Calculated properties

As measured, SrZrO3 (Pnma) has a formation enthalpy of -1767.3 kJ/mol (298 K). At the DFT-LDA level, SZO [Imma] shows a ΔEf of -3.88 eV/atom.